DFT results

Compound, Symmetry, Case, Functional, Remark, Result
WSeTe, -, isolated sheet, HSE06@PBE, -, calculated band gap 1.93 eV
BaSrCuO2Br, R-3m, 2 + 2 superlattice, PBE+D3(BJ), doubtful: it includes the strain energy of another functional's geometry, formation energy -2.10 eV per atom
Co2Sb2PS, Pm, -, LDA, -, volume 16.1 Å³ per atom
TiSe2, -, "sheet, two layers, parallel, Se over a deeper Se", optB88-vdW, -, calculated band gap 0.00 eV